{"formula": "NbCo2Te3 (niobium cobalt telluride)", "sg": "P21/m", "case": "isolated sheet, 1 layer thick", "xc": "HSEsol", "remark": "doubtful: differences from other cells or methods may come from unequal k-meshes, smearings or other settings", "spin polarization P close to the Fermi level [%]": 9.38}
{"formula": "CoPt2Cu intermetallic", "sg": "R3m", "case": "(11-20) face, 8.0-Å-thick slab", "xc": "r2SCAN", "remark": "doubtful", "spin polarization P close to the Fermi level [%]": -39.48}
{"formula": "CoNi3Al4 intermetallic", "sg": "Pmmm", "case": "substitutional Au on the Ni site (site 2 of 2), sublattice concentration 1/12", "xc": "HSE06", "spin polarization P close to the Fermi level [%]": -14.22, "maximum site-projected spin moment [Bohr magnetons]": 1.518}
{"formula": "CoAuIn3 intermetallic", "sg": "P3m1", "case": "neutral Co antisite on the In site (8-fold site), cell size N_atoms = 30", "xc": "PBEsol", "spin polarization P close to the Fermi level [%]": -20.84, "net spin magnetization integrated over the cell [Bohr magnetons]": 3.06, "maximum site-projected spin moment [Bohr magnetons]": 1.867}
{"formula": "CeY3S6", "sg": "P21/m", "xc": "PBEsol", "remark": "doubtful: differences from other cells or methods may come from unequal k-meshes, smearings or other settings", "spin polarization P close to the Fermi level [%]": 75.51}
{"formula": "Sc4ZnN3 (scandium zinc nitride)", "sg": "P63/mmc", "case": "substitutional Fe on the Zn site, Fe doping level: 25%", "xc": "SOGGA11", "remark": "doubtful", "spin polarization P close to the Fermi level [%]": -11.84, "net spin magnetization integrated over the cell [Bohr magnetons]": 1.629}
{"formula": "K2TiSnO6 (potassium titanium tin oxide)", "sg": "P4mm", "case": "substitutional In on the Sn site, sublattice concentration 1/4", "xc": "r2SCAN", "spin polarization P close to the Fermi level [%]": -80.69}
{"formula": "Sr2NiH5 (strontium nickel hydride)", "sg": "I4mm", "case": "neutral interstitial Sr, cell size N_atoms = 32", "xc": "r2SCAN", "spin polarization P close to the Fermi level [%]": -35.92, "maximum site-projected spin moment [Bohr magnetons]": 0.491}